Computed values

When La2Cu3Al (P63/mmc) is calculated with DFT (r2SCAN), the Al 3p electron count per atom (filled states) is 2.5 and the aluminum 3p band centre (filled states only, Fermi level at zero) is -2.38 eV.
We ran r2SCAN+rVV10 on La8AsSe3S4 (R-3m) and found that its La 5d electron count per atom (filled states) is 2.1, its La 4f electron count per atom (filled states) is 0.2, its lanthanum 4f band centre (filled states only, Fermi level at zero) is -2.39 eV, its As 4s electron count per atom (filled states) is 1.4, its arsenic 4s band centre (filled states only, Fermi level at zero) is -10.64 eV and its As 4p electron count per atom (filled states) is 3.7.
When orthorhombic Na2LiGaAs2 (Cmce, No. 64) is calculated with DFT (r2SCAN), the Ga 4s electron count per atom (filled states) is 1.1, the mean energy of the filled gallium 4s states measured from the valence band edge is -6.87 eV, the Ga 4p electron count per atom (filled states) is 2.0, the As 4s electron count per atom (filled states) is 1.6, the mean energy of the filled arsenic 4s states measured from the valence band edge is -10.10 eV and the As 4p electron count per atom (filled states) is 4.3.
When hexagonal Y2Ni3Zn (P63/mmc, No. 194) is calculated with DFT (r2SCAN), the Y 4d electron count per atom (filled states) is 2.4, the yttrium 4d band centre (filled states only, Fermi level at zero) is -2.37 eV, the Ni 3d electron count per atom (filled states) is 8.9, the nickel 3d band centre (filled states only, Fermi level at zero) is -1.91 eV, the Zn 3d electron count per atom (filled states) is 9.9 and the zinc 3d band centre (filled states only, Fermi level at zero) is -7.39 eV.
We ran r2SCAN+U on tetragonal CdFeNpO6 (P42nm, No. 102) and found that its Cd 4d electron count per atom (filled states) is 9.9, its mean energy of the filled cadmium 4d states measured from the valence band edge is -6.46 eV, its Fe 3d electron count per atom (filled states) is 5.6, its mean energy of the filled iron 3d states measured from the valence band edge is -5.82 eV, its Np 6d electron count per atom (filled states) is 1.7 and its mean energy of the filled neptunium 6d states measured from the valence band edge is -3.76 eV.
When triclinic C7H15N3O6 (P1, No. 1) is calculated with r2SCAN+rVV10, the N 2p electron count per atom (filled states) is 4.0 and the mean energy of the filled nitrogen 2p states measured from the valence band edge is -5.76 eV.
When orthorhombic Tl4I3F (Immm, No. 71) is calculated with r2SCAN+rVV10, the F 2p electron count per atom (filled states) is 5.6 and the mean energy of the filled fluorine 2p states measured from the valence band edge is -3.46 eV.
We ran DFT (r2SCAN) on La2ZnSnS5 (Cmc21) and found that its La 5d electron count per atom (filled states) is 1.7, its La 4f electron count per atom (filled states) is 0.2, its mean energy of the filled lanthanum 4f states measured from the valence band edge is -2.39 eV, its Zn 3d electron count per atom (filled states) is 10, its mean energy of the filled zinc 3d states measured from the valence band edge is -7.05 eV and its Sn 5s electron count per atom (filled states) is 1.9.